First-principles data

formula, space group, case, method, d_min(B–N) at the defect [Å]
wurtzite aluminium nitride, P6₃mc, "yttrium–boron defect pair (Y_Al–B_Al), charge 0, Cs symmetry", PBEsol at r2SCAN's lattice, 1.478